Formula	Symmetry	System	Functional	Result
Hf2Ta2V3C7	R-3m, rhombohedral	Zr substituting for Ta, with 16.7% zirconium	DFT (PBEsol)	density of states within about 0.4 eV of the Fermi energy 0.399 states/eV per atom
Ag4Al3	C2/m, monoclinic	-	DFT (PBEsol)	smallest interatomic separation 2.722 Å
HfAuIn(11-20)	P-6m2, hexagonal	7.0 Å thick film	DFT (PBEsol)	density of states within about 0.2 eV of the Fermi energy 0.856 states/eV per atom
Pb2STe	P-1	-	DFT (r2SCAN)	calculated largest spacing between adjacent energy levels near the Fermi level 0.906 eV; calculated E_LUMO − E_HOMO 0.906 eV
Sc6GeAs2Te3	P-1, triclinic	neutral Ge on the Sc site (next to 3 As and 3 Te), calculated in a cell of 36 atoms	DFT (PBEsol)	density of states within about 0.4 eV of the Fermi energy 0.346 states/eV per atom
NbTe2	P63/mmc	sheet, 1 layer	r²SCAN+D3(BJ)	avg. NN distance rNN 2.801 Å; vertical height h between the lowest and highest atoms 3.655 Å; cell length a 3.677 Å
Al2PAs	P4/mmm	-	GFN1-xTB (tight binding)	incompressibility 89 GPa
Pb4MgS5	I4	-	DFT (PBEsol)	electron band mass 0.22 m_0